Calculated properties

- Ba2TaNO3 (#63): DFT (PBEsol) V/N 16.0 Å3/atom